Simulation summary

formula; symmetry; system; functional; remark; result
bixbyite In2O3(001) capped with amorphous Al2O3; -; "O atom (bonded to 1 H at 0.96 Å and 2 Al at 1.81 to 1.87 Å; bonded to the added H; 3.6 Å into the amorphous Al2O3 from the interface) at interstitial H (charge +1; 4.2 Å into the amorphous Al2O3 from the interface) in a stack"; HSE06 ΔSCF; "atoms' shifts narrowly missed their lab check; one small model of the interface; includes a wider rearrangement of the stack"; ΔEB(O 1s) relative to the same atom in the defect-free system 2.46 eV
amorphous In-Ga-Zn oxide (In:Ga:Zn = 1:2:1); -; "Ga atom (bonded to 5 O; 3.94 Å from the defect) at interstitial H (charge -1; as H on metal; nearest metals Zn at 1.7 Å, In at 2.0 Å, In at 2.6 Å, Zn at 3.0 Å and Ga at 3.1 Å)"; DFT-r2SCAN; "not checked against measurements; a learned potential made the glass; usually not the lowest form at this charge; without the cell's charged background, about 0.2 eV higher per unit of positive charge; with the core hole its sign may differ"; "initial-state Ga 1s core-level shift (CLS) from the mean Ga binding energy in the defect-free film 0.03 eV; Ga 1s BE shift (initial state only, same atom, defective minus pristine) -0.08 eV"
adlayer of acac on Si-terminated MnP-type RhSi(011) (axes b < a < c); -; 1.58 nm² cell, acac: acetylacetonate; r2SCAN+rVV10//rev-vdW-DF2; "not checked against measurements; the surface itself rearranges"; ΔEf per adsorbate at θ = 5.1 nm⁻² (ref. CH4(g), H2O(g), H2(g)) 5.20 eV
(La, Mo) co-doped rutile TiO2 with 2 La and 1 Mo on Ti sites in 8 formula units; -; lowest arrangement found, stress-free, space group P1, the ideal rutile cell's axes a ≤ b; DFT-PBEsol; "not checked against measurements; the rutile cell is partly reconstructed; the cell is polar, so this may be a frozen ferroelectric's response; undoped rutile TiO2 comes out much too soft; includes local shifts around the defects"; ionic polarization P_ion (nominal charges) 31.7 μC/cm²
beta-Ga2O3; C2/m; Mg on Ga's site, in its lowest form at each charge; DFT-HSE06; "the supercell may bias an open shell's anisotropy; not checked against measurements"; "thermodynamic transition level ε(0/-1) relative to the valence band maximum at a hydrostatic volumetric strain of -1.5% 0.783 eV; thermodynamic transition level ε(0/-1) relative to the valence band maximum at a hydrostatic volumetric strain of +1.5% 0.812 eV; (0/-1) charge transition level above the VBM at -2% biaxial strain in the (001) plane 0.776 eV; (0/-1) charge transition level above the VBM at +2% biaxial strain in the (001) plane 0.711 eV; thermodynamic transition level ε(0/-1) relative to the valence band maximum, uniaxial stress along [100] giving -1% strain 0.798 eV; thermodynamic transition level ε(0/-1) relative to the valence band maximum, uniaxial stress along [100] giving +1% strain 0.793 eV"
baddeleyite-type HfO2; -; Sr_Hf-S_O complex, charge +4, at a 3-fold site of O, C1 symmetry; DFT-r2SCAN; -; "mean S–O distance (defect S to 3 O neighbours) 1.552 Å; net integrated spin magnetization 0 Bohr magnetons"
H-covered Si(001)-2×1, with one P atom just under the site; -; "reaction BH3(g) + H* → BH2* + H2(g) (exchange with a surface group; the two bonds swap partners) at a surface Si atom, 2.36 nm² cell"; r2SCAN+rVV10; -; "ΔZPE_ads before reaction 0.13 eV; ZPE(separated products) − ZPE(separated reactants) -0.13 eV"
clean α-Al2O3(0001); -; "Si atom (in C6H16NSi; bonded to 2 H and N, and to O of the surface) of reacted SiH3(NiPr2) (split into C6H16NSi (on Al and O) and H (on Al)), coverage 0.73 per nm²"; PBEsol ΔSCF on r2SCAN+rVV10 geometries; "its lab check passed, but had no case like this; other products may be lower"; EB(Si 2p3/2) (adsorbate-free surface E_vac = 0, calibrated to one experimental line) 106.95 eV
one Mo atom on free-standing monolayer 1H-MoS2 with Re in place of one Mo; -; at its deepest site; r2SCAN+rVV10; a lower state that displaces an atom of the sheet isn't counted; total spin moment of the cell 1 Bohr magnetons
tetragonal P42/nmc phase of Hf0.5Zr0.5O2 with W substituting on 12.5% of the cation sublattice, charge-balanced by vacancies on 6.25% of the cation sites; -; stress-free, one quasi-random Zr14Hf12W4O64 cell; HSE06 on r2SCAN+rVV10 geometries; "not checked against measurements; the tetragonal cell is distorted, and is tetragonal only on average"; calculated bandgap (counting any defect levels) 4.0 eV
Ir(111), with a quarter layer of O in fcc hollows (2×2); -; "C atom (bonded to 2 H, C and Ga; one of 3 alike) of intact adsorbed GaEt3, coverage 0.98 per nm²"; r2SCAN+rVV10; at best metastable, as a reacted form is lower; "interatomic distance between bonded C and H atoms 1.10 Å; bonded C–C distance 1.51 Å; interatomic distance between bonded C and Ga atoms 2.00 Å; height relative to the topmost heavy atom of the surface before adsorption 2.4 Å"
gaseous TaCl4(dmae); -; name: tetrachloro(2-dimethylaminoethoxo)tantalum; PBE0-D3(BJ)//ωB97X-D3(BJ); not checked against measurements; "vertical ionization potential 9.81 eV; adiabatic IP 9.17 eV; vertical electron affinity EA_v 1.51 eV; adiabatic electron affinity (EA_a) 1.82 eV; anion vertical electron detachment energy (VEDE) 2.10 eV"
the gas-phase reaction Sc(Me-amd)Cp2 → Sc(Me-amd)Cp + Cp; -; Me-amd: N,N'-dimethylacetamidinate; a collision-limit estimate on PBE0-D3(BJ) with Lindemann falloff; not checked against measurements; decadic logarithm of the maximum rate coefficient in s⁻¹ at 300 °C in 100 Pa of N2 -15.1
In-doped rocksalt GaN with 41.7% of the cation sites substituted; -; stress-free, one quasi-random Ga28In20N48 cell; DFT (LDA); the same calculation in r2SCAN+rVV10 missed its lab check; total energy relative to the wurtzite structure 670.0 meV per formula unit
glassy SiO2; -; reaction Si-O + H2S → Si-SH + H-O of one molecule with one Si-O bond, at one 1.62 Å bond picked as typical, with the attacked Si bonded to 4 O, and the leaving O to 2 Si at an angle of 142° to the bond; r2SCAN+rVV10; "not checked against measurements; a learned potential made the glass"; pre-reactive complex energy relative to the separated reactants (free molecule and empty glass) -0.35 eV
gaseous TiCl4(OMe2); -; name: tetrachloro(dimethyl ether)titanium; ωB97M-V without VV10//ωB97X-D3(BJ); -; μ 4.82 D
bare (111) surface of Cu2O; -; ordered monolayer of the carboxylic acid C13H26O2 (R-COOH → RCOO* + H*, R = dodecyl, H* on a surface anion), 4.84 molecules per nm², 3 per cell; rev-vdW-DF2; "a non-stoichiometric surface may be more stable; not every molecule is bonded to the surface; protons moved, so the layer isn't quite the equation's product; includes a rearrangement of the surface"; "number of tail bonds in the gauche conformation 0 per cell; average number of bonds between adsorbate and surface, Nb 0.67 per molecule; average adsorbate–substrate bond length d(O–Cu) 1.85 Å"
amorphous SiBCN containing 8 atomic percent hydrogen (modeled as Si28B24N54C8H10); -; reaction B-C + H2 → B-H + H-C of one molecule with one B-C bond, at one 1.72 Å bond picked for a low transition state, with the attacked B bonded to 1 N and 2 C, and the leaving C to 4 B at angles of 87°, 109° and 119° to the bond; r2SCAN on r2SCAN+rVV10 geometries; "barely checked against measurements; the glass is a bond-switching model; other bonds change too; this glass's gap and easiest reactions may be those of defects; probably about 0.2 eV too low, to judge by coupled cluster on molecules"; "TS energy (relative to the isolated molecule and bare glass) 0.55 eV; ETS − E(lowest state of the molecule beside the bond) 0.60 eV"
wurtzite GaN; P6_3mc; Cr_Ga, charge 0, spin 3/2, about C1 symmetry, nucleus: Ga with 4 N at 1.95 to 1.96 Å, 3.2 Å from the atom with the most spin, mean of 2 alike; DFT-HSE06; the isotropic part lacks core polarization; "gallium-69 hyperfine parameter along the principal axis of weakest coupling 21.1 MHz; ⁶⁹Ga A-tensor eigenvalue of intermediate magnitude 21.4 MHz; gallium-69 hyperfine parameter along the principal axis of strongest coupling 25.2 MHz"
non-crystalline InGaZnO4; -; "O atom (bonded to 2 In, 1 Ga and 1 Zn; 3.26 Å from the defect) at an O vacancy (charge 0; the missing O was bonded to 1 Ga and 3 Zn; nearest metals Zn at 1.7 Å, Zn at 1.8 Å, Ga at 1.8 Å, Zn at 2.6 Å and In at 3.4 Å)"; HSE06 on r2SCAN geometries; "such values missed their lab check; a learned potential made the glass; the sign means little, as η is near 1"; ¹⁷O quadrupolar coupling constant C_Q -1.12 MHz
Ru(0001) with one hcp-bound O atom per four top-layer Ru atoms (2×2 periodicity); -; "C atom (bonded to 3 H and N; one of 10 alike) of intact adsorbed Ta(NMe2)5, coverage 0.99 per nm²"; r2SCAN ΔSCF on r2SCAN+rVV10 geometries; "not checked against measurements; the hole is probably overscreened in this small cell"; "C 1s core-level shift with respect to C bound to 3 H and N in gaseous PDMAT after adding the adsorbate-free surface's work function 0.17 eV; final-state (screening) part of the C 1s shift (relative to C bonded to 3 H and N in gaseous Ta(NMe2)5, after adding the adsorbate-free surface's work function) -1.33 eV"
amorphous indium gallium zinc oxide with an atomic ratio of In:Ga:Zn = 2:1:1; -; "In atom (bonded to 4 O and 1 H; to 5 O without the defect; 1.94 Å from the defect) at an O vacancy holding one H (charge +1; as H on metal; the missing O was bonded to 3 In and 1 Zn; nearest metals Zn at 1.9 Å, In at 2.1 Å, In at 2.5 Å, In at 2.6 Å and Zn at 3.5 Å)"; HSE06 on r2SCAN geometries; "such values missed their lab check, which had only other elements; a learned potential made the glass"; ¹¹⁵In quadrupolar coupling constant C_Q 228 MHz
a free-standing (011) film of 8 cation layers cut from polar orthorhombic (Pca21) Hf0.5Zr0.5O2; -; polar axis c, Hf and Zr in alternate planes, with 1 × (O²⁻ added on the positive face and O²⁻ taken off on the negative face) per 37 Å² cell; HSE06 on r2SCAN+rVV10 geometries; "this method missed its lab check; it may have no barrier to the lower form; only metastable; the k-mesh can miss a band edge"; "IP (bulk VBM, P⁺ surface) 7.95 eV; ionization energy from the bulk VBM at the negative polar surface 6.35 eV"
In–P bond cleavage in InCl2(H2O)-PH2 (a cluster model of InP) by H3PO4 in aqueous solution; -; 3 further explicit waters, etchant at 1 mol/L, a path on which the metal first binds the new group; PBE0-D3(BJ)/SMD//B3LYP-D4; "this method missed its lab check; includes the metal's uptake of water; the metal may hold too few waters"; G_rel of the product complex (25 °C, reference: infinitely separated reactants) 12.6 kJ/mol
aqueous species Ru(CH5N)(H2O)5³⁺; -; "octahedral, doublet, ligand bound by 1 amine N; ligand, in any protonation state: methylamine"; B3LYP-D4/C-PCM with no outer waters; -; "O-H bond distance (most positive H) 0.974 Å; ZPE correction 522.0 kJ/mol; Ru coordination number 6"
hydroxylated m-ZrO2(-111) with 4.5 bridging OH/nm²; -; "HfCl4 adsorbed on a full inhibitor layer of acetylacetone (enol) (bound by Hacac + OH* → C5H7O2* + H2O; 3.0 per nm²), 1.33 nm² cell"; transition-state theory on optB88-vdW//r2SCAN+rVV10; "not checked against measurements; the adsorbed precursor has a lower state, perhaps behind a barrier; with estimated vibrations"; "log10 of the molecular desorption rate constant in s⁻¹ at 150 °C 11.9; log10 of the molecular desorption rate constant in s⁻¹ at 250 °C 12.8"
Pca2₁ ZrO2 with an uncompensated oxygen-vacancy concentration of 3.12% of the O sublattice; -; (111) film at +2% biaxial strain, Zr32O62 cell; DFT-r2SCAN; not checked against measurements; "⟨ε^S⟩, static relative permittivity 28.5; εzz^S (static, z along the film normal) 27.2; direction-averaged optical permittivity 5.49; ε11^S (static, a = long axis) 23.1; clamped static relative permittivity along b 30.6; polar-axis (c) static dielectric constant, strain-clamped 31.8"
amorphous gallium zinc oxide with an atomic Ga:Zn ratio of 1:1; -; "O atom (bonded to 2 Ga and 1 Zn; 2.98 Å from the defect) at interstitial H (charge -1; as a hydroxyl; nearest metals Ga at 2.4 Å, Zn at 2.4 Å, Ga at 2.7 Å, Ga at 2.8 Å and Ga at 2.8 Å)"; LAK on r2SCAN geometries; "such values missed their lab check; a learned potential made the glass; metals trap two of the electrons, and in HSE06 such forms are almost never as stable as charge +1; includes a lasting rearrangement of the glass"; ¹⁷O quadrupolar coupling constant C_Q 5.40 MHz
bilayer-stepped 4H-SiC(000-1), otherwise H-saturated; -; reaction GeH4(g) → GeH3* + H* (dissociative adsorption) at two neighbouring atoms of a step's edge (bare Si and bare Si), 2.62 nm² cell; r2SCAN+rVV10; "this method missed its lab check on barriers; a barrierless path may exist; a spin crossing wasn't calculated; a structure isn't fully relaxed; its electronic state is in doubt"; "activation barrier from the adsorbed state 0.04 eV; ΔETS with reactants at infinite separation as reference -0.19 eV; effective energy barrier (largest climb from any state to any later state on the path) 0.04 eV"
the reaction Rh(acac)(cod)* → Rh(cod)* + acac* on Rh(211); -; acac: acetylacetonate, cod: 1,5-cyclooctadiene; harmonic transition-state theory on r2SCAN+rVV10//rev-vdW-DF2; "the same calculation in rev-vdW-DF2 missed its lab check on barriers; DFT didn't follow the whole path; the slab's lower magnetic state isn't used"; "base-10 logarithm of the forward reaction rate constant in s⁻¹ at 200 °C 9.8; base-10 logarithm of the forward reaction rate constant in s⁻¹ at 300 °C 10.4; base-10 logarithm of the forward reaction rate constant in s⁻¹ at 400 °C 10.9; log10 of the reverse reaction rate per site in s⁻¹ at unit coverages and 300 °C -3.0; base-10 logarithm of the reactive sticking coefficient at 300 °C 0.0"
Si-site vacancy in a freestanding two-dimensional WSi2N4 monolayer; -; -; r2SCAN+rVV10; a further charge may be stable; stable charge state at midgap Fermi level -2 e
gas-phase ion-pair formation e⁻ + Pt(CO)2(NCMe) → Pt(CO)(NCMe)⁻ + CO⁺ + e⁻; -; NCMe: acetonitrile; ωB97M-V//ωB97X-D3(BJ); not checked against measurements; Eth (thermochemical, 0 K) 14.46 eV